Computed values

When Ti2AuAs3 (P-4m2) is calculated with OFR2, the N(E) within ~0.2 eV of EF is 0.516 states/eV per atom.
When Y4AsBiSb2 (Cmmm) (-3.6% biaxial strain in the (001) plane, other dimensions held) is calculated with GGA-PBEsol, the softest optical mode frequency at q = 0 (negative if unstable) is 64.84 1/cm.